PET-OMat-S (machine-learned potential) gives AlPtNi in I4mm, tetragonal a G_VRH of 62.86 GPa, a polycrystalline Young's modulus (Hill) of 169.1 GPa, a C11 of 241.9 GPa, a C12 of 151.4 GPa, a C13 of 163.1 GPa and a C33 of 203.3 GPa.
PBEsol predicts that RuWN in R3m, rhombohedral has a theoretical E_gap of 0.00 eV.
As measured, AlN (P63mc) has a hole mobility of 14 cm²/(V s) (wurtzite, 300 K, intrinsic), a hole mobility of 14 cm²/(V s) (wurtzite, highest value) and a hole mobility of 14 cm²/(V s) (298 K). PBEsol on HSE06 bands+SOC predicts that wurtzite AlN in P63mc has a hole mobility in the ab plane at 300 K of 26.55 cm²/Vs, a hole mobility μh along [001] at 300 K of 154.3 cm²/Vs, a 300 K average hole mobility in the plane of the applied strain of 26.55 cm²/Vs and an out-of-plane hole mobility at 300 K (normal to the strain plane) of 154.3 cm²/Vs.
GFN1-xTB (tight binding) gives CuAu-ordered GaAlAs2 an atomic volume of 22.8 Å³/atom.
PET-OMAD-S (machine-learned potential) predicts that zinc blende beryllium monosulfide in F-43m, cubic (-1.5% strain applied along the [111] axis) has an energy relative to the unstrained structure of 1.927 meV atom⁻¹ and a stress along the uniaxial loading direction (positive for tension) of -2.865 GPa.
In experiments on GaAs (cubic, F-43m) at ambient pressure, the band gap is 1.4 eV (298 K). HSE06@PBE predicts that ZB gallium monoarsenide (P = 0.5 GPa) has a theoretical E_gap of 1.32 eV.
r²SCAN predicts that VTiCN in P3m1, trigonal has an atomic volume of 9.2 Å³/atom.
PBEsol predicts that FeMg2Cl6 in Fm-3m, cubic (remark: doubtful) has a formation energy per atom of -0.94 eV per atom.
PBEsol predicts that InAlN2 in P3m1 (-1.2% biaxial strain in the (10-10) plane) has a bulk modulus B of 172 GPa.
PBE+D4 gives K3AgCl4 in Pm-3m an atomic volume of 28.6 Å³/atom.
Experiment gives GeTe (R3m) a hole mass of 0.3 m_e (2e+20 carriers per cm³, density-of-states). r²SCAN predicts that α-germanium(II) telluride in R3m, rhombohedral (biaxial ε∥ = -1.6%, (0001) plane) has a hole effective mass (harmonic mean over directions) of 0.181 m_0, an energy relative to the unstrained structure of 4.321 meV atom⁻¹ and a mean biaxial stress (tension positive) of -1.526 GPa.
revTPSS predicts that Al4Ni3Co in Im-3m, cubic has a net spin moment of 0.14 Bohr magnetons per atom.